{"compound": "AlxGa1−xN (x = 0.125)/In0.1875Al0.6875Ga0.125N heterostructure, pseudomorphic on GaN(0001)", "method": "HSE06 + spin-orbit coupling", "band offset CBM(second layer) − CBM(first layer) [eV]": 0.0925, "calculated band gap of the first layer [eV]": 3.47, "calculated band gap of the second layer [eV]": 3.78}
{"compound": "ZnxCd1−xSe (x = 0.4375)/Zn0.1875Cd0.1875Mg0.625S0.3125Se0.6875 heterostructure, pseudomorphic on InP(001)", "method": "HSE06 + spin-orbit coupling", "band offset CBM(second layer) − CBM(first layer) [eV]": 0.634, "band offset VBM(first layer) − VBM(second layer) [eV]": 0.571, "calculated band gap of the first layer [eV]": 1.68, "calculated band gap of the second layer [eV]": 2.89}
{"compound": "CdSe/Hg0.125Zn0.5625Cd0.3125Se0.8125Te0.1875 heterostructure, pseudomorphic on Zn0.125Cd0.875Se(001)", "method": "HSE06 + spin-orbit coupling", "band offset CBM(second layer) − CBM(first layer) [eV]": 0.193, "band offset VBM(first layer) − VBM(second layer) [eV]": -0.317, "calculated band gap of the first layer [eV]": 1.37, "calculated band gap of the second layer [eV]": 1.25}
{"compound": "In0.75Al0.1875Ga0.0625As/In0.75Al0.1875Ga0.0625As0.75Sb0.25 heterostructure, pseudomorphic on InAs(001)", "method": "HSE06 + spin-orbit coupling", "band offset CBM(second layer) − CBM(first layer) [eV]": 0.0694, "band offset VBM(first layer) − VBM(second layer) [eV]": -0.177, "calculated band gap of the first layer [eV]": 0.559, "calculated band gap of the second layer [eV]": 0.451}
{"compound": "In0.4375Ga0.5625P/Al0.625Ga0.375As on AlAs0.9375P0.0625(001)", "method": "HSE06 + spin-orbit coupling", "band offset CBM(second layer) − CBM(first layer) [eV]": 0.132, "band offset VBM(first layer) − VBM(second layer) [eV]": -0.123, "calculated band gap of the first layer [eV]": 1.95, "calculated band gap of the second layer [eV]": 1.96}
{"compound": "SrZrO3/LaxY1−xLuO3 (x = 0.5) heterostructure, pseudomorphic on Ba0.5Sr0.5HfO3(001)", "method": "a dielectric-dependent hybrid + spin-orbit coupling", "remark": "this method failed a lab check: barrier for electrons", "band offset CBM(second layer) − CBM(first layer) [eV]": 1.39}
{"compound": "GaAs/In0.25Al0.5625Ga0.1875As heterostructure, pseudomorphic on GaAs(001)", "method": "HSE06 + spin-orbit coupling", "band offset CBM(second layer) − CBM(first layer) [eV]": 0.263, "band offset VBM(first layer) − VBM(second layer) [eV]": 0.211, "calculated band gap of the first layer [eV]": 1.30, "calculated band gap of the second layer [eV]": 1.78}
{"compound": "InP/GaSb heterostructure, pseudomorphic on InAs0.5P0.5(001)", "method": "HSE06 + spin-orbit coupling", "band offset CBM(second layer) − CBM(first layer) [eV]": 0.530, "band offset VBM(first layer) − VBM(second layer) [eV]": -1.04, "calculated band gap of the first layer [eV]": 1.20, "calculated band gap of the second layer [eV]": 0.688}